Calculations on C26H28Cl2CuN4Se4 (P-1) with r²SCAN+rVV10 yield a nitrogen 2p occupation number per atom of 3.6, a N 2p-band center vs. VBM (occupied states) of -4.98 eV, a hydrogen 1s occupation number per atom of 0.7, a H 1s-band center vs. VBM (occupied states) of -6.24 eV, a copper 3d occupation number per atom of 9.3 and a Cu 3d-band center vs. VBM (occupied states) of -2.42 eV. With r²SCAN+rVV10, we obtain for RbHg₂InCl₈ (#2) a rubidium 4p occupation number per atom of 6.0, a Rb 4p-band center vs. VBM (occupied states) of -8.57 eV, a mercury 5d occupation number per atom of 9.9, a Hg 5d-band center vs. VBM (occupied states) of -5.41 eV, an indium 5s occupation number per atom of 0.8 and an In 5s-band center vs. VBM (occupied states) of -6.16 eV. Calculations on ordered Hf₀.₅Zr₀.₅Ga (#109) with r2SCAN yield an imaginary part of the interband dielectric function at 3 eV of 12 and an imaginary part of the interband dielectric function at 5 eV of 10. With r2SCAN, we obtain for Mg₅Ag (#123) an ε′(633 nm) of -31 and an imaginary dielectric function ε_2(633 nm) of 13.